Computed values

* monoclinic In₃Sc₆P₂N (No. 12): SOGGA11 density of states within about 0.4 eV of the Fermi level 0.541 states/eV per atom, energy of mixing from Sc2InN and Sc2InP in the R-3m structure 46.03 meV/atom